Calculated properties

a-Si2N2O surface with 1.7 NH2 nm⁻², 3.4 OH nm⁻² and 3.4 NH nm⁻², MoO2Cl2 adsorbed on a full inhibitor layer of (dimethylamino)trimethylsilane (bound by SiMe3(NMe2) + H* → SiC3H9* + C2H7N; 2.5 per nm²), 1.18 nm² cell by HSE06-D3(BJ)//r2SCAN+rVV10 (remark: not checked against measurements; one patch of a glass that a learned potential made; the slab has a lower form) => adsorption energy for molecular (undissociated) adsorption, negative if favourable -0.56 eV
rock salt AlN with Y on 8.33% of the cation sites, stress-free, one quasi-random Al44Y4N48 cell by r2SCAN+rVV10 => average Bader charge of Al 2.53 e, average Bader charge of Y 1.97 e, average Bader charge of N -2.48 e
germanium (Ge), pair made of substitutional B and substitutional Si (B_{Ge}–Si_{Ge}), at the measured lattice, charge -1, atom: Ge with 1 Si at 2.44 Å and 3 Ge at 2.45 to 2.47 Å, 2.4 Å from the defect by PBEsol ΔSCF on r2SCAN geometries (remark: such values missed their lab check; one k-point can split like atoms by about 0.3 eV) => Ge 2p XPS chemical shift relative to the defect-free host -0.22 eV
adsorbed OH on NiAl(110) (mixed Al/Ni termination, O precoverage 10.7 nm⁻²), 0.94 nm² cell by optB88-vdW//rev-vdW-DF2 (remark: the same calculation in rev-vdW-DF2 missed its lab check on clean surfaces; the surface itself rearranges; an adsorbed state may be short-lived) => ΔE_f [H2O(g)/H2(g) reference] -1.29 eV, adsorption energy difference from the bare surface (positive if weaker) -0.48 eV
the reaction Ru(C6H6)(chd)* → Ru(cyclo[CH2CHCHCHCHCH])(C6H6)* + H* on Ru(0001) precovered with 7.5 NH per nm², 1.59 nm² cell, chd: 1,3-cyclohexadiene by harmonic transition-state theory on optB88-vdW//rev-vdW-DF2 (remark: the same calculation in rev-vdW-DF2 missed its lab check on clean surfaces' barriers; any barrier to entering the layer is left out; may be too fast, as any rise to the separated fragments isn't counted) => log10 of the unblocked reaction probability per gas-surface encounter at 300 °C (no blocking by the layer) -4.0
surface reaction Ta(NH2)I(ads) → Ta(HI)(NH)(ads) on N-terminated ε-TaN(10-11) by rev-vdW-DF2 (remark: this method missed its lab check) => activation energy from the adsorbed reactant 2.43 eV
electron-induced loss of a singly charged oxygen cation from gas-phase CoOBr leaving neutral CoBr and 2 free electrons by ωB97M-V//ωB97X-D3(BJ) (remark: not checked against measurements; unsure, as CCSD(T) disagrees) => thermodynamic threshold energy at 0 K 17.58 eV
interstitial H in amorphous In-Ga-Zn oxide (In:Ga:Zn = 3:2:1), mean over samples, Fermi level at the conduction band minimum, against ½H2 by hybrid DFT (HSE06) (remark: a learned potential made the glass; not checked against measurements) => formation energy at the most stable site in charge state +1 -1.14 eV, defect formation energy at the lowest-energy site (q = -1, only the hydride counted for q = -1) 0.80 eV
the reaction OH* → H* + O* on Al-terminated Al3Ta(110) by harmonic transition-state theory on r2SCAN+rVV10//rev-vdW-DF2 (remark: the same calculation in rev-vdW-DF2 missed its lab check on barriers) => decadic logarithm of the forward rate coefficient in s⁻¹ at 200 °C 3.7, decadic logarithm of the forward rate coefficient in s⁻¹ at 300 °C 5.3, decadic logarithm of the forward rate coefficient in s⁻¹ at 400 °C 6.4
amorphous In-Ga-Zn-O (In:Ga:Zn = 1:3:6), O atom (bonded to 2 Ga and 1 Zn; 2.94 Å from the defect) at an O vacancy (charge 0; the missing O was bonded to 1 Ga and 3 Zn; nearest metals Zn at 1.5 Å, Ga at 1.5 Å, Zn at 2.0 Å, Zn at 2.3 Å and Zn at 3.4 Å) by LAK on r2SCAN geometries (remark: such values missed their lab check; a learned potential made the glass) => NQCC C_Q for ¹⁷O 5.40 MHz
amorphous SiO2 with 4.1 OH per nm², C atom (in C4H11O2Si; bonded to 3 H and C) of the adsorbed product of the step O-Si(nPr)(OMe)2* + H2O → O-Si(nPr)(OH)(OMe)* + MeOH (earlier: Si(nPr)(OMe)3 binds at O-H and loses OMe as MeOH), coverage 0.69 per nm² by r2SCAN ΔSCF on r2SCAN+rVV10 geometries (remark: its lab check passed, but had no case like this; one small patch, and a learned potential made the glass; the surface is metastable, as it has a lower form; the product may have lower forms) => C 1s XPS peak position on a binding-energy scale zeroed at the adsorbate-free surface's vacuum level and calibrated with one measured line 289.78 eV
monoclinic HfO2 [P21/c], La on Hf's site next to a vacancy of O, charge +2, spin 1/2, on the O site with 3 Hf at a mean 2.08 Å, about C1 symmetry, nucleus: Hf with 6 O at 1.98 to 2.13 Å, 2.13 Å from the atom with the most spin by DD-PBE0 on HSE06 geometries => net spin within the atom's Voronoi cell -0.022 electrons